At the RPBE + defect scattering theory level, the N-vacancy pair (N_i–V_Ca) in rhombohedral calcium disilicide (R-3m, No. 166) (in a hole beside the vacant site) (remark: not checked against measurements; less reliable, as a host atom has left its site; probably only metastable against splitting into two defects) shows a residual resistivity in the dilute limit (averaged over directions) of 61.7 μΩ cm per at.%.

According to PBEsol + defect scattering theory, the O-vacancy pair (O_i–v_Al) in tetragonal vanadium trialuminide (I4/mmm, No. 139) (D022-type structure, Al vacancy at 4d) (remark: not checked against measurements; only the initial slope, as a whole at.% may add far less; may not be converged with the cell's size; it's magnetic in only some functionals) has a residual resistivity in the dilute limit (averaged over directions) of 171 μΩ cm per at.%.